Within r²SCAN+rVV10, a regular Si-O bond near the interface of Al2O3 on 4H-SiC(0001) (0.0 Å into the amorphous Al2O3 from interface 1, the Si face, (0001), of 4H-SiC against Al2O3, total charge 0, reaction: Si-O + H2 → Si-H + H-O) (remark: one path at one site in one model; not checked against measurements) is found to have a forward reaction barrier of 2.44 eV, a reverse barrier of 1.16 eV and a reaction energy ΔE_r (E_FS − E_IS) of 1.27 eV.
One excess Mo atom in tetragonal pentamolybdenum trisilicide (space group I4/mcm, no. 140) (occupying a Si site after displacing its Si atom) was studied in RPBE + dilute-defect thermodynamics (remark: not checked against measurements), where its effective defect formation energy in the stoichiometric compound at low temperature equals 5.31 eV.
Within DFT (r2SCAN), an In atom (bonded to 5 O; to 6 O without the defect; 2.13 Å from the defect) at an O vacancy (charge +2; the missing O was bonded to 3 In; nearest metals In at 2.1 Å, In at 2.2 Å, In at 2.5 Å, In at 3.4 Å and In at 3.8 Å) in In2O3 in the amorphous state (remark: such values missed their lab check, which had only other elements; a learned potential made the glass) is found to have a C_Q(¹¹⁵In) of 190 MHz and an electric field gradient asymmetry parameter of 0.49.
Within HSE06-D3(BJ)//r²SCAN+rVV10, the reaction O-H* + O-Ta(NMe2)4* → (O)2Ta(NMe2)3* + HNMe2 (later ligand exchange; following O-H* + Ta(NMe2)5 → O-Ta(NMe2)4* + HNMe2; the grafted Ta is bonded to two O and one OH of the surface) on monoclinic HfO2(001) bearing 7.6 bridging OH per nm² (hydroxylated) (1.06 nm² surface cell) (remark: not checked against measurements; other bonds change too) is found to have an energy of reaction including desorption of the gaseous product of -0.17 eV and a desorption energy E_des of the gaseous product of 0.85 eV.
Within PBEsol on HSE06 geometries, Ca on Ga's site next to interstitial F in wurtzite GaN (space group P63mc) (charge -1, spin 1/2, about C1 symmetry, nucleus: Ga with 4 N at 1.95 to 2.04 Å and 1 F at 2.00 Å, 2.04 Å from the atom with the most spin) (remark: the isotropic part lacks core polarization) is found to have a ⁶⁹Ga isotropic hyperfine coupling of -47.4 MHz and a dipolar hyperfine coupling T(⁶⁹Ga) (A∥ = A_iso + 2T) of -1.20 MHz.
Within DFT (r2SCAN), β-Ga2O3 (space group C2/m) doped with 6.3×10²⁰ cm⁻³ Ce substituting for 1.67% of the Ga (neutral dopant in a periodic supercell, site coordinated by 6 O, undoped r2SCAN lattice parameters, without SOC) (remark: the same calculation in HSE06 missed its lab check; dopant states pin the Fermi level, so the carrier count is an estimate) is found to have a rigid-band optical effective mass of the undoped host along the a axis at the same electron density of 0.323 m0, a rigid-band electron optical mass along [010] of the dopant-free host at the same carrier concentration of 0.322 m0 and an optical mass for E ⊥ ab in the rigid-band model of the undoped crystal at matched electron density of 0.310 m0.
Within r²SCAN on HSE06 geometries, the Cl–Ta complex (Cl_O–Ta_Zr) in monoclinic zirconium(IV) oxide (charge -1, spin 1/2, on the O site with 3 Zr at a mean 2.09 Å, about C1 symmetry, nucleus: Zr with 6 O at 2.03 to 2.26 Å and 1 Cl at 2.60 Å, 3.64 Å from the atom with the most spin) (remark: hardly checked against measurements for such a metal; this charge is never the stable one; the isotropic part is numerically unsure by about 3 MHz; the isotropic part lacks core polarization; in a test radical the isotropic part was over 25% off the all-electron value) is found to have a ⁹¹Zr Fermi contact term A_iso of -12.6 MHz.
Al(CH3)BrCl on aluminum-terminated D0₂₃-structured ZrAl3(110) was studied in RPBE//rev-vdW-DF2 (remark: the same calculation in rev-vdW-DF2 missed its lab check on binding energies), where its harmonic ΔG_ads at 200 °C, 10 Pa equals 0.19 eV, its harmonic ΔG_ads at 300 °C, 10 Pa equals 0.46 eV and its harmonic ΔG_ads at 400 °C, 10 Pa equals 0.72 eV.